intermetallic CaY4Bi5 (Immm), (001) slab, terminated by CaBi over Y and, on the other side, terminated by Y over Bi
functional: r2SCAN+rVV10
surface energy averaged over both terminations: 0.97 J m-2
average of the principal surface stresses (mean of both faces, tension positive): 1.1 N/m

yttrium palladium arsenide (YPd5As) (P4/mmm), (101) slab, terminated by Pd over Pd and Pd and, on the other side, terminated by Pd over Pd and YAs
functional: r²SCAN
surface energy averaged over both terminations: 1.43 J m-2
average of the principal surface stresses (mean of both faces, tension positive): 0.4 N/m

aluminum titanium oxide (AlTiO3) (P1), (001) slab, terminated by Ti over 3 O
functional: r2SCAN+U
surface energy averaged over both terminations: 1.26 J m-2
average of the principal surface stresses (mean of both faces, tension positive): -0.4 N/m

LaPd3S4 (Pm-3n), (110) surface, ending in half a plane of Pd over LaS2 and, on the other side, ending in half a plane of Pd over PdS2
functional: r²SCAN
surface energy averaged over both terminations: 0.90 J m-2
average of the principal surface stresses (mean of both faces, tension positive): 0.6 N/m

potassium cadmium chloride (K4CdCl6) (R-3c), (10-11) slab, terminated by K over Cl and, on the other side, terminated by Cl over 2 K
functional: r2SCAN+rVV10
surface energy averaged over both terminations: 0.33 J m-2
occupied surface-state energy relative to the VBM: 0.28 eV
average of the principal surface stresses (mean of both faces, tension positive): 0.1 N/m

manganese zinc nitride (Mn7ZnN2) (P4/mmm), (101) slab, terminated by MnZn over Mn2N and, on the other side, terminated by Mn2N over 2 Mn
functional: r²SCAN
surface energy averaged over both terminations: 1.73 J m-2
average of the principal surface stresses (mean of both faces, tension positive): 1.1 N/m

L21 Co2MnGa, (111) slab, terminated by Mn over Co and, on the other side, terminated by Co over Ga
functional: r²SCAN
surface energy averaged over both terminations: 2.30 J m-2
average of the principal surface stresses (mean of both faces, tension positive): -0.5 N/m

Mg3WO6 (R-3), (11-20) surface, ending in O over 2 Mg and, on the other side, ending in O over Mg
functional: r²SCAN
surface energy averaged over both terminations: 1.11 J m-2
occupied surface-state energy relative to the VBM: 0.74 eV
E_CBM − ESS (lowest unoccupied surface state): 0.12 eV
average of the principal surface stresses (mean of both faces, tension positive): 0.4 N/m